DFT results

GaAlIn2Sb4 (R3m)
functional: PBE
volume: 33.3 Å3/atom

ZnSnPAs (Pmm2), +0.5% uniaxial strain along [010]
functional: PET-OMat-S (machine-learned potential)
volume: 24.8 Å3/atom